{"formula": "Ca4H6BrCl", "sg": "No. 12", "xc": "DFT (LDA)", "mean electronic dielectric constant ε∞": 5.204, "long-wavelength index of refraction (isotropic average)": 2.281}
{"formula": "Li2InCl3", "sg": "No. 71", "xc": "DFT-HSE06", "heat of formation [eV per atom]": -1.56}
{"formula": "LaYGaAl", "sg": "No. 216", "xc": "DFT-HSE06", "calculated E_gap [eV]": 0.00}
{"formula": "CsCl-type RuAl", "xc": "DFT-r2SCAN", "e-ph coupling constant": 0.383, "electronic MFP λe (T = 300 K) [nm]": 8.834}
{"formula": "ZrSi5C6", "sg": "No. 146", "xc": "DFT (LDA)", "volume [Å³ per atom]": 10.9}
{"formula": "CdZn5Te6", "sg": "R3m", "xc": "DFT-PBEsol", "elastic constant C13 [GPa]": 28.58, "elastic constant C33 [GPa]": 91.36, "elastic constant C44 [GPa]": 18.36, "isotropic Poisson ratio (VRH)": 0.305, "vL (polycrystal) [km/s]": 3.652, "shear sound speed (polycrystalline) [km/s]": 1.935}
{"formula": "ZrTiSnS6", "sg": "No. 156", "xc": "rVV10", "remark": "without LO-TO splitting", "highest Γ-point phonon frequency [1/cm]": 349}
{"formula": "rock-salt PbSe", "sg": "No. 225", "case": "+1% (110) biaxial strain", "xc": "vdW-DF-cx", "frequency of the lowest Γ-point optical mode (negative values denote imaginary frequencies) [1/cm]": 51.04}
{"formula": "V5Ru3", "sg": "No. 65", "xc": "PET-OMat-S (machine-learned potential)", "heat of formation [eV per atom]": -0.30}
{"formula": "Pd2Au", "sg": "No. 71", "xc": "DFT-PBEsol", "electronic density of states near the Fermi level (within about 0.2 eV) [states/eV per atom]": 1.446, "mean carrier speed at the Fermi energy [10⁵ m/s]": 2.809, "direction-averaged Drude plasma frequency [eV]": 6.283, "mean ρ0 × λ over crystal directions [10⁻¹⁶ Ω m²]": 6.529, "ΔE relative to I4/mmm [meV atom⁻¹]": -3.98}
{"formula": "BaCu2Si", "sg": "R-3m", "xc": "DFT-r2SCAN", "ab-plane ρ × λ [10⁻¹⁶ Ω m²]": 13.63, "ρ0 × λ (∥ c) [10⁻¹⁶ Ω m²]": 35.30}
{"formula": "Cs2Pb2I5Br", "sg": "No. 38", "xc": "AM05", "heat of formation [eV per atom]": -1.13}
{"formula": "Hf2PbGeO8", "sg": "No. 65", "xc": "DFT (LDA)", "volume [Å³ per atom]": 11.9}
{"formula": "MgGeN2", "sg": "I-42d", "xc": "DFT-PBEsol", "directionally averaged hole effective mass (harmonic mean) [mₑ]": 0.534, "Hill shear modulus [GPa]": 78.80, "E_Hill [GPa]": 202.2, "elastic constant C11 [GPa]": 243.9, "elastic constant C12 [GPa]": 100.2}
{"formula": "AgSnSb", "sg": "No. 156", "xc": "DFT-HSE06", "electronic density of states near the Fermi level (within about 0.2 eV) [states/eV per atom]": 0.379, "mean carrier speed at the Fermi energy [10⁵ m/s]": 11.99}
{"formula": "LaIrGe", "sg": "No. 129", "xc": "PET-OMat-S (machine-learned potential)", "elastic constant C44 [GPa]": 27.48, "isotropic Poisson ratio (VRH)": 0.231, "vL (polycrystal) [km/s]": 3.495, "shear sound speed (polycrystalline) [km/s]": 2.067, "θD^el [K]": 241.7}